V_O + 2 H near the m-HfO2(001)/a-SiO2 interface, 5.9 Å from interface 1 in m-HfO2 by r2SCAN (remark: one site in one model; the passivant doesn't stay bonded at the defect; its depth differs with its charge; the same calculation in HSE06 missed its lab check) -> trap energy above the monoclinic HfO2 valence band, +4/+2 transition 0.94 eV